DFT results

Crystal; Case; Theory; Remark; Result
interstitial C near the interface of SiO2 on the polar faces of 4H-SiC; 1.0 Å into the amorphous SiO2 from interface 1, the Si face, (0001), of 4H-SiC against SiO2, bonded to 1 H + 1 O + 1 Si at charge +2, bonded to 1 O + 3 Si at charge -2, Fermi level at the VBM of 4H-SiC, against graphite; HISS; "one site in one model; the defect moves or rebonds away from this site; not checked against measurements"; "formation energy, charge state +2 2.12 eV; formation energy, charge state +1 2.98 eV; formation energy, charge state 0 3.17 eV"
Al/Sc-terminated Al3Sc(111) with adsorbed CCN; -; r²SCAN+rVV10//rev-vdW-DF2; the same calculation in rev-vdW-DF2 missed its lab check; formation energy referenced to gas-phase CH4, NH3 and H2 3.63 eV
TiCpNCl adsorbed on N/Ti-terminated TiN(100); -; rev-vdW-DF2; this method missed its lab check; formation energy referenced to solid Ti and gas-phase CH4, HCl, NH3 and H2 1.76 eV
Al(N(CH3)3) adsorbed on Ni(111); -; rev-vdW-DF2; this method missed its lab check; E_form using solid Al and CH4, NH3 and H2 gases as references 0.55 eV